Calculated properties

formula & space group & system & method & remark & result \\
\hline
Ba3Ga3As & Imm2 & - & r²SCAN & - & volume 31.6 Å3/atom \\
beta-HfMo2O8 & C2/c & - & r²SCAN & - & electron effective mass for density of states calculations 1.96 m0; hole DOS mass 6.21 m0; smallest vertical gap to the next band up among states near the conduction band edge 0.16 eV; smallest principal value of the conduction-band effective mass tensor 1.25 m0; largest principal value of the conduction-band effective mass tensor 2.86 m0; energy of the lowest opposite-spin conduction state above the conduction band minimum 0.00 eV \\
K$_{2}$Ga$_{3}$ (001) surface & I4/mmm, tetragonal & - & r²SCAN & - & surface energy 0.34 J m⁻² \\
SrCu & P6$_{3}$/mmc, hexagonal & - & optB86b-vdW & - & theoretical density 4.14 g/cm^3; decomposition energy (negative if stable) -24 meV/atom; density of states at the Fermi level 0.54 per eV per atom \\
Y$_{2}$Cr$_{3}$O$_{12}$ & Fddd, orthorhombic & - & r2SCAN+U & without LO-TO splitting & highest phonon wavenumber at q = 0 (without LO–TO splitting) 1024 cm⁻¹ \\
KLaS$_{2}$ & R-3m, rhombohedral & - & HSE & - & calculated direct band gap 3.78 eV \\
ordered CdSe$_{0.75}$S$_{0.25}$ & Pmn2$_{1}$, orthorhombic & - & r²SCAN & - & shear modulus μ 15 GPa; Young modulus 42 GPa \\
Ba8Bi4O3 & C2 & - & HSE & - & calculated band-gap energy 0.35 eV \\
AlAsO3 & R-3 & - & r2SCAN+rVV10 & - & bulk modulus 57 GPa \\
BaSrLuBiO6 & Pc & - & r2SCAN, of the electrons alone, at long wavelengths & - & linear birefringence 0.011; refractive index n 2.124 \\
Na$_{2}$Te & Fm-3m, cubic & temperature: 300, mass of: Te, mass: 26.6 & Boltzmann equation in r2SCAN, with Te's mass set to 26.6 & - & directionally averaged κ$_{L}$ at 300 K from the r2SCAN phonon BTE with one element's mass altered 4.77 W m-1 K-1; lattice thermal conductivity along the most conductive direction at 300 K (BTE, r2SCAN, atomic mass of one element changed) 4.77 W m-1 K-1; smallest principal component of the lattice thermal conductivity tensor at 300 K from the Boltzmann transport equation with r²SCAN and a modified mass for one element 4.77 W m-1 K-1; κ$_{L}$,max/κ$_{L}$,min at 300 K (r²SCAN, BTE, mass of one element modified) 1.00; r2SCAN BTE isotope-pure κ$_{ph}$ at T = 300 K, averaged over directions, with one element assigned a different mass 4.79 W m-1 K-1; mean phonon Γ/ω at 300 K (r2SCAN BTE, atomic mass of one species altered) 3.33 % \\
NbMoS$_{4}$ & P-6m2, hexagonal & - & r2SCAN, for the best-conducting or the mean polarisation & - & photon energy at which the imaginary part of the interband dielectric function reaches 1 (highest-conductivity polarization or polarization average) 0.96 eV; ħω_p of the lowest plasmon (most conductive polarisation or polarisation average) 0.68 eV \\
Nb$_{3}$P & Pm-3n, cubic & - & phonons alone in r2SCAN, at 300 K & - & electron mean free path λ (300 K) 5.2 nm; intrinsic (phonon-limited) resistivity ρ at 300 K 61.13 μΩ·cm \\
Ca$_{7}$SnN$_{6}$ (012) surface & Ibam, orthorhombic & - & r²SCAN & - & surface energy 1.18 J m⁻² \\
La$_{2}$SnO & P4/nmm, tetragonal & - & r²SCAN & - & mean free path above which phonons carry half of the heat at 300 K (Boltzmann transport, r²SCAN) 29.2 nm; τ$_{4ph}$⁻¹/τ$_{tot}$⁻¹ for heat-carrying modes (r2SCAN-BTE, T = 300 K) 12.9 % \\
CaMg6MnO8 & P4/mmm & (001) surface & r2SCAN+U & - & surface energy 0.78 J m⁻² \\
Sc$_{3}$InO$_{2}$ (011) surface & Pmmn, orthorhombic & - & r²SCAN & perhaps lowered by a distortion & surface energy 1.21 J m⁻² \\
SrGa$_{2}$P$_{2}$ (10-14) surface & R-3m, rhombohedral & - & r2SCAN+rVV10 & - & surface energy 0.66 J m⁻² \\
KIrS$_{2}$ & R-3m, rhombohedral & - & r2SCAN+rVV10 & - & volume 19.6 Å3/atom \\
LaCoN$_{3}$ & P2$_{1}$/c, monoclinic & - & r²SCAN & - & formation energy from the elements -0.57 eV/atom \\
Sc$_{3}$CrC$_{4}$ & Immm, orthorhombic & - & r2SCAN+rVV10 & - & formation energy from the elements -0.58 eV/atom \\
Ho$_{3}$GaO$_{6}$ & Cmc2$_{1}$, orthorhombic & - & r2SCANh & 4f levels left out & calculated direct band gap 5.33 eV; calculated band gap in the presence of spin-orbit coupling 5.18 eV \\
NiSc$_{7}$Br$_{12}$ & R-3, rhombohedral & - & r²SCAN & - & volume 26.7 Å3/atom \\
LiBeP & P4/nmm & - & TASK & - & calculated offset of the lowest direct gap above the band gap from the TASK meta-GGA 0.46 eV \\
HgBiAs & R3m & - & rev-vdW-DF2 & - & volume 30.5 Å3/atom \\
Tl2SeCl4 & P4/mmm & - & HSEsol & - & optical dielectric constant 3.85; lowest zone-center optical phonon frequency 16 cm⁻¹; highest Γ-point phonon frequency including LO–TO splitting 273 cm⁻¹ \\
Sc12Co6Al & Im-3 & (321) surface & r²SCAN & - & surface energy 1.51 J m⁻² \\
Mg2ZnS3 & Cmc21 & temperature: 300 & r²SCAN & - & c-axis lattice thermal conductivity at 300 K from the Boltzmann transport equation with r2SCAN 15.88 W m-1 K-1 \\
Na$_{2}$MnGeO$_{4}$ & Pc, monoclinic & - & r2SCAN+U & - & formation energy from the elements -2.02 eV/atom \\
SrLa$_{2}$Te$_{4}$ & I-42d, tetragonal & temperature: 300, mass of: Te, mass: 19.0 & Boltzmann equation in r2SCAN, with Te's mass set to 19 & - & directionally averaged κ$_{L}$ at 300 K from the r2SCAN phonon BTE with one element's mass altered 1.41 W m-1 K-1; lattice thermal conductivity along the most conductive direction at 300 K (BTE, r2SCAN, atomic mass of one element changed) 1.43 W m-1 K-1; smallest principal component of the lattice thermal conductivity tensor at 300 K from the Boltzmann transport equation with r²SCAN and a modified mass for one element 1.36 W m-1 K-1; κ$_{L}$,max/κ$_{L}$,min at 300 K (r²SCAN, BTE, mass of one element modified) 1.05; r2SCAN BTE isotope-pure κ$_{ph}$ at T = 300 K, averaged over directions, with one element assigned a different mass 1.41 W m-1 K-1; mean phonon Γ/ω at 300 K (r2SCAN BTE, atomic mass of one species altered) 3.14 % \\
Ca$_{3}$GaN$_{3}$ & P6$_{3}$/m, hexagonal & - & r²SCAN & - & bulk modulus 87 GPa \\
Cu$_{2}$BeGeS$_{4}$ & I-42m, tetragonal & - & Boltzmann equation in the hybrid HSE06 & - & coherence (tunnelling) conductivity normalised to total κ$_{L}$ at 300 K (HSE06 + BTE) 1.79 %; ratio of κ$_{L}$ along the most conductive direction to that along the least conductive at 300 K (Boltzmann transport, HSE06) 1.09; phonon thermal conductivity κ$_{ph}$ in the direction where it is lowest, from the Boltzmann equation with HSE06 at 300 K 8.12 W m-1 K-1; average phonon linewidth as a percentage of frequency at 300 K from a BTE calculation at the HSE06 level 2.25 %; average lattice thermal conductivity at 300 K (HSE06) 8.59 W m-1 K-1 \\